{"compound": "amorphous InGaZnO4 with a low mass density of 5.24 g cm⁻³", "system": "O atom (neighbours In at 2.11 Å (which has 6 O), In at 2.16 Å (5 O), In at 2.17 Å (6 O), In at 2.37 Å (6 O)), defect-free quenched configuration #8, spectral broadening 1 eV, measured ZnO peak used as the energy calibration standard", "method": "r2SCAN with a full core hole", "remark": "such values missed their lab check; a learned potential made the glass", "O K-edge absorption threshold (taken at a cross-section of 0.25 Mb) [eV]": 531.54, "O K-edge XAS intensity-weighted average energy (IWAE, 528–548 eV) [eV]": 538.22, "O K-edge NEXAFS peak position (1st of 3) [eV]": 533.5, "energy of the 2nd of 3 maxima in the oxygen K-edge X-ray absorption spectrum [eV]": 539.4, "photon energy at the 3rd of 3 O K-edge absorption maxima [eV]": 545.9}
{"compound": "a-In–Ga–Zn–O with cation ratio In:Ga:Zn = 1:1:2", "system": "random O atom, defect-free", "method": "r2SCAN with half a core hole", "remark": "such values missed their lab check; a learned potential made the glass", "average O K-edge XAS onset for the 3 atoms with 1 Ga and 3 Zn nearest neighbors (σ_abs = 0.25 Mb, 1 eV broadening, calibrated against the measured peak of ZnO) [eV]": 532.50, "O K-edge XAS onset energy averaged over the 5 sites coordinated by 2 In, 1 Ga and 1 Zn (at a cross section of 0.25 Mb, broadened by 1 eV, aligned to the experimental ZnO peak) [eV]": 532.10, "average O K-edge XAS onset for the 6 atoms with 2 In and 2 Zn nearest neighbors (σ_abs = 0.25 Mb, 1 eV broadening, calibrated against the measured peak of ZnO) [eV]": 531.54, "average O K-edge XAS onset for the 3 atoms with 3 In and 1 Zn nearest neighbors (σ_abs = 0.25 Mb, 1 eV broadening, calibrated against the measured peak of ZnO) [eV]": 531.36, "O K-edge XAS onset energy averaged over the 7 sites coordinated by 1 In, 1 Ga and 1 Zn (at a cross section of 0.25 Mb, broadened by 1 eV, aligned to the experimental ZnO peak) [eV]": 531.93, "O K-edge XAS onset energy averaged over the 6 sites coordinated by 1 In, 1 Ga and 2 Zn (at a cross section of 0.25 Mb, broadened by 1 eV, aligned to the experimental ZnO peak) [eV]": 532.18}
{"compound": "a-In–Ga–Zn–O with cation ratio In:Ga:Zn = 2:3:1", "system": "O atom (neighbours Ga at 1.85 Å (which has 4 O), Ga at 1.86 Å (4 O), Zn at 2.01 Å (4 O)), defect-free quenched configuration #5, spectral broadening 1 eV, measured ZnO peak used as the energy calibration standard", "method": "LAK with a full core hole on r2SCAN geometries", "remark": "such values missed their lab check; a learned potential made the glass", "O K-edge absorption threshold (taken at a cross-section of 0.25 Mb) [eV]": 532.38, "O K-edge XAS intensity-weighted average energy (IWAE, 528–548 eV) [eV]": 538.63, "O K-edge NEXAFS peak position (1st of 2) [eV]": 534.9, "energy of the 2nd of 2 maxima in the oxygen K-edge X-ray absorption spectrum [eV]": 537.3}
{"compound": "amorphous Ga-Zn oxide (Ga:Zn = 1:5)", "system": "O atom (of a hydroxyl; neighbours Zn at 1.97 Å (which has 4 O), Zn at 2.04 Å (4 O), Zn at 2.12 Å (5 O); H at 0.987 Å; 0.99 Å from the defect) at interstitial H (charge +1; as a hydroxyl; nearest metals Zn at 2.4 Å, Zn at 2.4 Å, Zn at 2.5 Å, Zn at 2.5 Å and Zn at 2.7 Å), 1 eV broadening, energy scale calibrated to ZnO's measured peak", "method": "LAK with a full core hole on r2SCAN geometries", "remark": "such values missed their lab check; a learned potential made the glass", "O K-edge absorption threshold (taken at a cross-section of 0.25 Mb) [eV]": 533.74, "O K-edge XAS intensity-weighted average energy (IWAE, 528–548 eV) [eV]": 539.41, "O K-edge NEXAFS peak position (1st of 2) [eV]": 538.1, "energy of the 2nd of 2 maxima in the oxygen K-edge X-ray absorption spectrum [eV]": 543.5}
{"compound": "a-GaZnO (Ga:Zn = 2:1)", "system": "O atom (neighbours Ga at 1.82 Å (which has 4 O), Ga at 1.83 Å (4 O), Zn at 2.03 Å (4 O)), defect-free quenched configuration #3, spectral broadening 1 eV, measured ZnO peak used as the energy calibration standard", "method": "LAK with a full core hole on r2SCAN geometries", "remark": "such values missed their lab check; a learned potential made the glass", "O K-edge absorption threshold (taken at a cross-section of 0.25 Mb) [eV]": 532.40, "O K-edge XAS intensity-weighted average energy (IWAE, 528–548 eV) [eV]": 538.74, "O K-edge NEXAFS peak position (1st of 4) [eV]": 533.8, "energy of the 2nd of 4 maxima in the oxygen K-edge X-ray absorption spectrum [eV]": 535.7, "photon energy at the 3rd of 4 O K-edge absorption maxima [eV]": 539.7, "O K-edge XAS peak position (4th of 4 peaks) [eV]": 544.7}
{"compound": "a-In–Ga–Zn–O with cation ratio In:Ga:Zn = 3:2:1", "system": "O atom (neighbours Ga at 1.83 Å (which has 4 O), Zn at 2.06 Å (4 O), In at 2.14 Å (5 O), Zn at 2.16 Å (5 O); 2.58 Å from the defect) at an O vacancy (charge +2; the missing O was bonded to 2 In and 1 Ga; nearest metals In at 2.2 Å, Ga at 2.3 Å, In at 2.6 Å, In at 3.0 Å and Ga at 3.4 Å), 1 eV smearing, energy calibration from the experimental ZnO peak position", "method": "r2SCAN with half a core hole", "remark": "such values missed their lab check; a learned potential made the glass", "O K-edge absorption threshold (taken at a cross-section of 0.25 Mb) [eV]": 531.86, "O K-edge XAS intensity-weighted average energy (IWAE, 528–548 eV) [eV]": 538.84, "O K-edge NEXAFS peak energy (sole peak) [eV]": 537.3}
{"compound": "a-GaZnO (Ga:Zn = 1:1)", "system": "O atom (neighbours Ga at 1.87 Å (which has 4 O), Ga at 1.93 Å (3 O), Zn at 2.10 Å (4 O); 2.94 Å from the defect) at an O vacancy (charge 0; the missing O was bonded to 2 Ga and 1 Zn; nearest metals Ga at 1.2 Å, Ga at 1.6 Å, Zn at 2.1 Å, Zn at 2.8 Å and Ga at 3.2 Å), 1 eV smearing, energy calibration from the experimental ZnO peak position", "method": "r2SCAN with half a core hole", "remark": "such values missed their lab check; a learned potential made the glass", "O K-edge absorption threshold (taken at a cross-section of 0.25 Mb) [eV]": 532.28, "O K-edge XAS intensity-weighted average energy (IWAE, 528–548 eV) [eV]": 538.72, "O K-edge NEXAFS peak position (1st of 4) [eV]": 534.8, "energy of the 2nd of 4 maxima in the oxygen K-edge X-ray absorption spectrum [eV]": 537.5, "photon energy at the 3rd of 4 O K-edge absorption maxima [eV]": 539.4, "O K-edge XAS peak position (4th of 4 peaks) [eV]": 546.9}
{"compound": "a-InGaO (In:Ga = 1:1)", "system": "O atom (neighbours Ga at 2.00 Å (which has 6 O), Ga at 2.01 Å (5 O), In at 2.09 Å (4 O), In at 2.36 Å (6 O)), defect-free quenched configuration #6, spectral broadening 1 eV, measured ZnO peak used as the energy calibration standard", "method": "r2SCAN with half a core hole", "remark": "such values missed their lab check; a learned potential made the glass", "O K-edge absorption threshold (taken at a cross-section of 0.25 Mb) [eV]": 531.70, "O K-edge XAS intensity-weighted average energy (IWAE, 528–548 eV) [eV]": 538.65, "O K-edge NEXAFS peak position (1st of 3) [eV]": 534.7, "energy of the 2nd of 3 maxima in the oxygen K-edge X-ray absorption spectrum [eV]": 538.3, "photon energy at the 3rd of 3 O K-edge absorption maxima [eV]": 541.9}
{"compound": "a-In–Ga–Zn–O with cation ratio In:Ga:Zn = 2:1:3", "system": "O atom (neighbours Ga at 1.82 Å (which has 4 O), Zn at 1.96 Å (4 O), In at 2.12 Å (6 O)), defect-free quenched configuration #7, spectral broadening 1 eV, measured ZnO peak used as the energy calibration standard", "method": "r2SCAN with half a core hole", "remark": "such values missed their lab check; a learned potential made the glass", "O K-edge absorption threshold (taken at a cross-section of 0.25 Mb) [eV]": 531.80, "O K-edge XAS intensity-weighted average energy (IWAE, 528–548 eV) [eV]": 538.93, "O K-edge NEXAFS peak position (1st of 4) [eV]": 534.0, "energy of the 2nd of 4 maxima in the oxygen K-edge X-ray absorption spectrum [eV]": 537.7, "photon energy at the 3rd of 4 O K-edge absorption maxima [eV]": 540.5, "O K-edge XAS peak position (4th of 4 peaks) [eV]": 546.1}
{"compound": "amorphous In-Ga oxide (In:Ga = 1:2)", "system": "O atom (neighbours Ga at 1.81 Å (which has 4 O), In at 2.08 Å (5 O), In at 2.26 Å (5 O); 2.54 Å from the defect) at an O vacancy (charge 0; the missing O was bonded to 2 In and 1 Ga; nearest metals Ga at 1.5 Å, In at 1.8 Å, In at 2.3 Å, Ga at 3.4 Å and Ga at 3.4 Å), 1 eV broadening, energy scale calibrated to ZnO's measured peak", "method": "LAK with a full core hole on r2SCAN geometries", "remark": "such values missed their lab check; a learned potential made the glass", "O K-edge absorption threshold (taken at a cross-section of 0.25 Mb) [eV]": 530.86, "O K-edge XAS intensity-weighted average energy (IWAE, 528–548 eV) [eV]": 538.12, "O K-edge NEXAFS peak position (1st of 3) [eV]": 534.1, "energy of the 2nd of 3 maxima in the oxygen K-edge X-ray absorption spectrum [eV]": 536.5, "photon energy at the 3rd of 3 O K-edge absorption maxima [eV]": 540.1}
{"compound": "a-Ga2O3", "system": "O atom (neighbours Ga at 1.83 Å (which has 4 O), Ga at 1.89 Å (6 O), Ga at 2.07 Å (5 O)), defect-free quenched configuration #7, spectral broadening 1 eV, measured ZnO peak used as the energy calibration standard", "method": "r2SCAN with half a core hole", "remark": "such values missed their lab check; a learned potential made the glass", "O K-edge absorption threshold (taken at a cross-section of 0.25 Mb) [eV]": 532.31, "O K-edge XAS intensity-weighted average energy (IWAE, 528–548 eV) [eV]": 539.36, "O K-edge NEXAFS peak position (1st of 3) [eV]": 534.5, "energy of the 2nd of 3 maxima in the oxygen K-edge X-ray absorption spectrum [eV]": 540.4, "photon energy at the 3rd of 3 O K-edge absorption maxima [eV]": 546.0}
{"compound": "a-InGaO (In:Ga = 1:5)", "system": "O atom (neighbours Ga at 1.93 Å (which has 4 O), Ga at 2.17 Å (6 O), In at 2.21 Å (6 O), In at 2.22 Å (5 O)), defect-free quenched configuration #2, spectral broadening 1 eV, measured ZnO peak used as the energy calibration standard", "method": "r2SCAN with a full core hole", "remark": "such values missed their lab check; a learned potential made the glass", "O K-edge absorption threshold (taken at a cross-section of 0.25 Mb) [eV]": 532.21, "O K-edge XAS intensity-weighted average energy (IWAE, 528–548 eV) [eV]": 538.20, "O K-edge NEXAFS peak position (1st of 2) [eV]": 533.6, "energy of the 2nd of 2 maxima in the oxygen K-edge X-ray absorption spectrum [eV]": 539.1}
{"compound": "amorphous In-Ga-Zn oxide (In:Ga:Zn = 1:3:2)", "system": "O atom (neighbours Ga at 1.81 Å (which has 4 O), Zn at 1.89 Å (4 O), In at 2.17 Å (5 O)), defect-free, quenched sample 7, 1 eV broadening, energy scale calibrated to ZnO's measured peak", "method": "r2SCAN with a full core hole", "remark": "such values missed their lab check; a learned potential made the glass", "O K-edge absorption threshold (taken at a cross-section of 0.25 Mb) [eV]": 531.79, "O K-edge XAS intensity-weighted average energy (IWAE, 528–548 eV) [eV]": 538.45, "O K-edge NEXAFS peak position (1st of 2) [eV]": 533.3, "energy of the 2nd of 2 maxima in the oxygen K-edge X-ray absorption spectrum [eV]": 537.4}
{"compound": "amorphous Ga-Zn oxide (Ga:Zn = 1:2)", "system": "O atom (of those within 4 Å) whose 1s level changes most at an O vacancy (charge +2)", "method": "r2SCAN with a full core hole", "remark": "such values missed their lab check; a learned potential made the glass; most sites include a lasting rearrangement of the glass", "photon energy at which the O K-edge absorption cross-section rises to 0.25 Mb (mean of 31 sites, 1 eV broadening, calibrated on the experimental ZnO peak) [eV]": 532.19, "O K-edge XANES onset energy (minimum across 31 sites, 0.25 Mb cross-section criterion, 1 eV broadening, energy scale aligned with the measured ZnO peak) [eV]": 530.85, "highest O K-edge XAS onset energy among 31 sites (at a cross section of 0.25 Mb, broadened by 1 eV, aligned to the experimental ZnO peak) [eV]": 533.05, "standard deviation (1σ) of the O K-edge absorption onset over 31 sites [eV]": 0.49, "average O K-edge XAS onset for the 5 atoms with 2 Ga and 1 Zn nearest neighbors (σ_abs = 0.25 Mb, 1 eV broadening, calibrated against the measured peak of ZnO) [eV]": 532.42, "average O K-edge XAS onset for the 4 atoms with 2 Ga and 2 Zn nearest neighbors (σ_abs = 0.25 Mb, 1 eV broadening, calibrated against the measured peak of ZnO) [eV]": 532.59}
{"compound": "amorphous In-Ga oxide (In:Ga = 2:1)", "system": "O atom (neighbours Ga at 1.91 Å (which has 5 O), In at 2.04 Å (5 O), In at 2.07 Å (5 O); 3.92 Å from the defect) at an O vacancy (charge +2; the missing O was bonded to 3 In and 1 Ga; nearest metals Ga at 1.8 Å, In at 2.1 Å, In at 2.1 Å, In at 2.6 Å and Ga at 3.8 Å), 1 eV broadening, energy scale calibrated to ZnO's measured peak", "method": "r2SCAN with half a core hole", "remark": "such values missed their lab check; a learned potential made the glass; includes a lasting rearrangement of the glass", "O K-edge absorption threshold (taken at a cross-section of 0.25 Mb) [eV]": 531.60, "O K-edge XAS intensity-weighted average energy (IWAE, 528–548 eV) [eV]": 538.80, "O K-edge NEXAFS peak position (1st of 4) [eV]": 534.1, "energy of the 2nd of 4 maxima in the oxygen K-edge X-ray absorption spectrum [eV]": 537.0, "photon energy at the 3rd of 4 O K-edge absorption maxima [eV]": 539.6, "O K-edge XAS peak position (4th of 4 peaks) [eV]": 544.0}
{"compound": "a-InZnO (In:Zn = 2:1)", "system": "O atom (neighbours Zn at 1.90 Å (which has 4 O), In at 2.18 Å (5 O), In at 2.22 Å (6 O), In at 2.40 Å (6 O)), defect-free quenched configuration #7, spectral broadening 1 eV, measured ZnO peak used as the energy calibration standard", "method": "r2SCAN with a full core hole", "remark": "such values missed their lab check; a learned potential made the glass", "O K-edge absorption threshold (taken at a cross-section of 0.25 Mb) [eV]": 531.64, "O K-edge XAS intensity-weighted average energy (IWAE, 528–548 eV) [eV]": 538.18, "O K-edge NEXAFS peak position (1st of 4) [eV]": 533.3, "energy of the 2nd of 4 maxima in the oxygen K-edge X-ray absorption spectrum [eV]": 535.4, "photon energy at the 3rd of 4 O K-edge absorption maxima [eV]": 536.8, "O K-edge XAS peak position (4th of 4 peaks) [eV]": 544.8}
{"compound": "a-InZnO (In:Zn = 5:1)", "system": "O atom (neighbours In at 2.08 Å (which has 5 O), In at 2.09 Å (5 O), Zn at 2.18 Å (5 O), In at 2.38 Å (5 O); 1.88 Å from the defect) at an O vacancy (charge +2; the missing O was bonded to 2 In and 1 Zn; nearest metals Zn at 2.3 Å, In at 2.3 Å, In at 2.5 Å, Zn at 3.0 Å and Zn at 3.1 Å), 1 eV smearing, energy calibration from the experimental ZnO peak position", "method": "r2SCAN with a full core hole", "remark": "such values missed their lab check; a learned potential made the glass", "O K-edge absorption threshold (taken at a cross-section of 0.25 Mb) [eV]": 531.51, "O K-edge XAS intensity-weighted average energy (IWAE, 528–548 eV) [eV]": 538.36, "O K-edge NEXAFS peak position (1st of 3) [eV]": 533.3, "energy of the 2nd of 3 maxima in the oxygen K-edge X-ray absorption spectrum [eV]": 538.1, "photon energy at the 3rd of 3 O K-edge absorption maxima [eV]": 543.5}
{"compound": "a-GaZnO (Ga:Zn = 5:1)", "system": "O atom (neighbours Ga at 1.85 Å (which has 4 O), Ga at 1.88 Å (5 O), Zn at 2.02 Å (4 O)), defect-free quenched configuration #1, spectral broadening 1 eV, measured ZnO peak used as the energy calibration standard", "method": "LAK with a full core hole on r2SCAN geometries", "remark": "such values missed their lab check; a learned potential made the glass", "O K-edge absorption threshold (taken at a cross-section of 0.25 Mb) [eV]": 532.47, "O K-edge XAS intensity-weighted average energy (IWAE, 528–548 eV) [eV]": 538.63, "O K-edge NEXAFS peak position (1st of 3) [eV]": 533.9, "energy of the 2nd of 3 maxima in the oxygen K-edge X-ray absorption spectrum [eV]": 537.2, "photon energy at the 3rd of 3 O K-edge absorption maxima [eV]": 540.7}
{"compound": "a-In–Ga–Zn–O with cation ratio In:Ga:Zn = 1:4:1", "system": "O atom (neighbours Ga at 1.81 Å (which has 4 O), Zn at 1.92 Å (4 O), Zn at 1.97 Å (4 O); 2.63 Å from the defect) at an O vacancy (charge +2; the missing O was bonded to 2 Ga and 2 Zn; nearest metals Ga at 2.0 Å, Zn at 2.4 Å, Ga at 2.8 Å, Zn at 2.9 Å and Zn at 3.3 Å), 1 eV smearing, energy calibration from the experimental ZnO peak position", "method": "r2SCAN with a full core hole", "remark": "such values missed their lab check; a learned potential made the glass", "O K-edge absorption threshold (taken at a cross-section of 0.25 Mb) [eV]": 532.15, "O K-edge XAS intensity-weighted average energy (IWAE, 528–548 eV) [eV]": 538.86, "O K-edge NEXAFS peak position (1st of 6) [eV]": 533.5, "energy of the 2nd of 6 maxima in the oxygen K-edge X-ray absorption spectrum [eV]": 536.0, "photon energy at the 3rd of 6 O K-edge absorption maxima [eV]": 537.5, "O K-edge XAS peak position (4th of 6 peaks) [eV]": 538.8}
{"compound": "a-In–Ga–Zn–O with cation ratio In:Ga:Zn = 3:1:1", "system": "O atom (neighbours Zn at 1.97 Å (which has 4 O), In at 2.10 Å (5 O), In at 2.20 Å (6 O)), defect-free quenched configuration #5, spectral broadening 1 eV, measured ZnO peak used as the energy calibration standard", "method": "r2SCAN with a full core hole", "remark": "such values missed their lab check; a learned potential made the glass", "O K-edge absorption threshold (taken at a cross-section of 0.25 Mb) [eV]": 531.43, "O K-edge XAS intensity-weighted average energy (IWAE, 528–548 eV) [eV]": 538.04, "O K-edge NEXAFS peak position (1st of 2) [eV]": 534.1, "energy of the 2nd of 2 maxima in the oxygen K-edge X-ray absorption spectrum [eV]": 537.9}
{"compound": "a-In–Ga–Zn–O with cation ratio In:Ga:Zn = 3:1:2", "system": "O atom (neighbours Ga at 1.89 Å (which has 4 O), Zn at 2.06 Å (6 O), Ga at 2.12 Å (5 O), In at 2.14 Å (5 O)), defect-free quenched configuration #6, spectral broadening 1 eV, measured ZnO peak used as the energy calibration standard", "method": "r2SCAN with half a core hole", "remark": "such values missed their lab check; a learned potential made the glass", "O K-edge absorption threshold (taken at a cross-section of 0.25 Mb) [eV]": 532.24, "O K-edge XAS intensity-weighted average energy (IWAE, 528–548 eV) [eV]": 539.12, "O K-edge NEXAFS peak position (1st of 4) [eV]": 535.2, "energy of the 2nd of 4 maxima in the oxygen K-edge X-ray absorption spectrum [eV]": 537.4, "photon energy at the 3rd of 4 O K-edge absorption maxima [eV]": 539.2, "O K-edge XAS peak position (4th of 4 peaks) [eV]": 545.9}
{"compound": "a-In–Ga–Zn–O with cation ratio In:Ga:Zn = 2:2:1", "system": "O atom (neighbours Ga at 1.85 Å (which has 4 O), Ga at 1.87 Å (4 O), In at 2.05 Å (5 O)), defect-free quenched configuration #8, spectral broadening 1 eV, measured ZnO peak used as the energy calibration standard", "method": "r2SCAN with half a core hole", "remark": "such values missed their lab check; a learned potential made the glass", "O K-edge absorption threshold (taken at a cross-section of 0.25 Mb) [eV]": 532.07, "O K-edge XAS intensity-weighted average energy (IWAE, 528–548 eV) [eV]": 539.53, "O K-edge NEXAFS peak position (1st of 3) [eV]": 534.1, "energy of the 2nd of 3 maxima in the oxygen K-edge X-ray absorption spectrum [eV]": 537.9, "photon energy at the 3rd of 3 O K-edge absorption maxima [eV]": 546.8}
{"compound": "amorphous In-Ga-Zn oxide (In:Ga:Zn = 1:3:6)", "system": "O atom (neighbours Zn at 1.94 Å (which has 4 O), Zn at 1.96 Å (4 O), Zn at 1.97 Å (4 O), In at 2.36 Å (6 O)), defect-free, quenched sample 8, 1 eV broadening, energy scale calibrated to ZnO's measured peak", "method": "LAK with a full core hole on r2SCAN geometries", "remark": "such values missed their lab check; a learned potential made the glass", "O K-edge absorption threshold (taken at a cross-section of 0.25 Mb) [eV]": 531.77, "O K-edge XAS intensity-weighted average energy (IWAE, 528–548 eV) [eV]": 538.44, "O K-edge NEXAFS peak position (1st of 4) [eV]": 533.8, "energy of the 2nd of 4 maxima in the oxygen K-edge X-ray absorption spectrum [eV]": 535.0, "photon energy at the 3rd of 4 O K-edge absorption maxima [eV]": 538.4, "O K-edge XAS peak position (4th of 4 peaks) [eV]": 544.4}
{"compound": "a-In–Ga–Zn–O with cation ratio In:Ga:Zn = 10:1:1", "system": "O atom (neighbours In at 2.11 Å (which has 4 O), In at 2.16 Å (5 O), In at 2.30 Å (5 O), In at 2.42 Å (6 O)), defect-free quenched configuration #6, spectral broadening 1 eV, measured ZnO peak used as the energy calibration standard", "method": "r2SCAN with half a core hole", "remark": "such values missed their lab check; a learned potential made the glass", "O K-edge absorption threshold (taken at a cross-section of 0.25 Mb) [eV]": 530.75, "O K-edge XAS intensity-weighted average energy (IWAE, 528–548 eV) [eV]": 538.04, "O K-edge NEXAFS peak position (1st of 2) [eV]": 532.6, "energy of the 2nd of 2 maxima in the oxygen K-edge X-ray absorption spectrum [eV]": 538.2}
{"compound": "a-In–Ga–Zn–O with cation ratio In:Ga:Zn = 1:1:4", "system": "O atom (of a hydroxyl; neighbours Zn at 1.97 Å (which has 5 O), Zn at 2.07 Å (5 O), Zn at 2.09 Å (5 O); H at 0.970 Å; 0.97 Å from the defect) at interstitial H (charge +1; as a hydroxyl; nearest metals Zn at 2.4 Å, Zn at 2.4 Å, Zn at 2.5 Å, Zn at 2.7 Å and In at 2.7 Å), 1 eV smearing, energy calibration from the experimental ZnO peak position", "method": "r2SCAN with a full core hole", "remark": "such values missed their lab check; a learned potential made the glass", "O K-edge absorption threshold (taken at a cross-section of 0.25 Mb) [eV]": 533.54, "O K-edge XAS intensity-weighted average energy (IWAE, 528–548 eV) [eV]": 539.65, "O K-edge NEXAFS peak position (1st of 2) [eV]": 538.5, "energy of the 2nd of 2 maxima in the oxygen K-edge X-ray absorption spectrum [eV]": 543.6}
{"compound": "a-InZnO (In:Zn = 1:3)", "system": "O atom (neighbours Zn at 2.00 Å (which has 4 O), Zn at 2.00 Å (4 O), Zn at 2.09 Å (4 O), In at 2.16 Å (5 O); 3.21 Å from the defect) at an O vacancy (charge 0; the missing O was bonded to 2 In and 2 Zn; nearest metals In at 1.5 Å, In at 2.0 Å, Zn at 2.5 Å, Zn at 2.9 Å and Zn at 3.0 Å), 1 eV smearing, energy calibration from the experimental ZnO peak position", "method": "LAK with a full core hole on r2SCAN geometries", "remark": "such values missed their lab check; a learned potential made the glass; includes a lasting rearrangement of the glass", "O K-edge absorption threshold (taken at a cross-section of 0.25 Mb) [eV]": 531.99, "O K-edge XAS intensity-weighted average energy (IWAE, 528–548 eV) [eV]": 538.23, "O K-edge NEXAFS peak position (1st of 2) [eV]": 533.4, "energy of the 2nd of 2 maxima in the oxygen K-edge X-ray absorption spectrum [eV]": 545.1}
{"compound": "amorphous In-Ga-Zn oxide (In:Ga:Zn = 5:1:3)", "system": "O atom (neighbours Zn at 1.92 Å (which has 4 O), Zn at 1.97 Å (4 O), Zn at 2.00 Å (4 O), In at 2.32 Å (6 O)), defect-free, quenched sample 5, 1 eV broadening, energy scale calibrated to ZnO's measured peak", "method": "r2SCAN with half a core hole", "remark": "such values missed their lab check; a learned potential made the glass", "O K-edge absorption threshold (taken at a cross-section of 0.25 Mb) [eV]": 531.94, "O K-edge XAS intensity-weighted average energy (IWAE, 528–548 eV) [eV]": 538.79, "O K-edge NEXAFS peak position (1st of 4) [eV]": 534.8, "energy of the 2nd of 4 maxima in the oxygen K-edge X-ray absorption spectrum [eV]": 536.6, "photon energy at the 3rd of 4 O K-edge absorption maxima [eV]": 540.0, "O K-edge XAS peak position (4th of 4 peaks) [eV]": 542.7}
{"compound": "a-InZnO (In:Zn = 1:1)", "system": "mean spectrum of 8 random O atoms, defect-free quenched configuration #5, spectral broadening 1 eV, measured ZnO peak used as the energy calibration standard", "method": "LAK with a full core hole on r2SCAN geometries", "remark": "such values missed their lab check; a learned potential made the glass", "O K-edge absorption threshold (taken at a cross-section of 0.25 Mb) [eV]": 531.59, "O K-edge XAS intensity-weighted average energy (IWAE, 528–548 eV) [eV]": 538.18, "O K-edge NEXAFS peak position (1st of 2) [eV]": 533.6, "energy of the 2nd of 2 maxima in the oxygen K-edge X-ray absorption spectrum [eV]": 537.7}